reaction Ru(Me-amd)2(CO)2(g) + Si2H6(g) → Ru(s) + 2 SiH3N(C(CH3)(NCH3))(CH3)(g) + 2 CO(g), Me-amd: N,N'-dimethylacetamidinate
functional: rev-vdW-DF2
remark: this method missed its lab check, putting depositions too far uphill
ΔEel for the reaction: 0.79 eV
reaction free energy at 200 °C with each gas at 1 bar: -0.67 eV
reaction free energy at 300 °C with each gas at 1 bar: -0.96 eV
reaction free energy at 400 °C with each gas at 1 bar: -1.24 eV

low quartz (silicon dioxide), interstitial Cu atom, overall spin moment 1 μB when the defect charge is 0, 0 μB when it is -1, metastable arrangement when it is -1
functional: r2SCAN
remark: one charge is never the lowest (negative U); such values missed their lab check
Franck–Condon relaxation energy in charge state 0 after a vertical transition from charge state -1: 1.39 eV
Huang–Rhys factor for lattice relaxation after the charge-state change -1 → 0, evaluated in charge state 0: 41
effective phonon frequency ħΩ for charge state 0 in the 0/-1 configuration coordinate diagram: 27 meV
Franck–Condon relaxation energy in charge state -1 after a vertical transition from charge state 0: 1.44 eV
Huang–Rhys factor for lattice relaxation after the charge-state change 0 → -1, evaluated in charge state -1: 39
effective phonon frequency ħΩ for charge state -1 in the 0/-1 configuration coordinate diagram: 31 meV

SiMe3(NHSiMe3) adsorbed on bare monoclinic ZrO2(-111), coverage 0.75 per nm², reacted: split into SiC3H9 (on O) and SiC3H10N (on Zr), 1 Si-N bond opened
functional: HSE06-D3//r2SCAN+rVV10
remark: not checked against measurements; other products may be lower
reactive adsorption energy from the gas (negative if exothermic): -2.45 eV

a-InGaZnO₄, O atom (neighbours Ga at 1.81 Å (which has 4 O), In at 2.06 Å (6 O), In at 2.10 Å (5 O)), defect-free, melt-quenched sample 8, broadened by 1 eV, energy scale aligned to the experimental peak of ZnO
functional: r2SCAN with half a core hole
remark: such values missed their lab check; a learned potential made the glass
O K-edge XANES onset energy at σ = 0.25 Mb: 531.86 eV
centroid energy of the O K-edge absorption spectrum between 528 and 548 eV: 539.08 eV
position of the 1st of 3 absorption peaks at the O K edge: 533.1 eV
E_peak (O K-edge XAS, 2nd of 3 peaks): 536.0 eV
oxygen K-edge NEXAFS peak position (3rd peak out of 3): 538.7 eV

a-TiO₂ with a surface OH coverage of 4.1 per nm², full inhibitor layer of butanethiol (bound by BuSH + OH* → C4H9S* + H2O), 2.7 molecules per nm² in a 1.46 nm² surface cell
functional: r2SCAN+rVV10
remark: this method missed its lab check on layers' densities and losses; one patch of a glass that a learned potential made; the full layer is unfavourable at 200 °C and 100 Pa
mean reaction energy per molecule: 0.05 eV
adsorption reaction energy of the weakest-bound molecule in the layer (negative = exothermic): 0.18 eV

pair of neutral Si and Hg atoms in vacuum, lowest electronic state found, unrestricted calculation
functional: scalar-relativistic r2SCAN
spin-squared expectation value ⟨S²⟩ at 0.25 Å: 0.00
spin-squared expectation value ⟨S²⟩ at 0.3 Å: 0.00
spin-squared expectation value ⟨S²⟩ at 0.35 Å: 0.00
spin-squared expectation value ⟨S²⟩ at 0.4 Å: 0.00
spin-squared expectation value ⟨S²⟩ at 0.45 Å: 0.00
spin-squared expectation value ⟨S²⟩ at 0.5 Å: 0.00

the gas-phase reaction SiBr(OMe)3 → Si(OMe)3 + Br
functional: ωB97M-V//PBE0-D3(BJ)
bond dissociation enthalpy at 298 K: 430.8 kJ/mol
Gibbs energy change on reaction at 298 K and 1 bar: 387 kJ/mol
Gibbs energy change on reaction at 500 K and 1 bar: 357 kJ/mol
Gibbs energy change on reaction at 700 K and 1 bar: 328 kJ/mol

Sn_2/Si(100)-p(2×2), clean, asymmetric dimers, most stable structure located, not reacted with the substrate
functional: r2SCAN+rVV10
remark: this method missed its lab check; may include a change of the surface itself
Eb/n relative to isolated adatoms (positive = attractive): 0.29 eV
reaction energy for cluster(N) → cluster(N−1) + isolated adatom, all adsorbed: 0.58 eV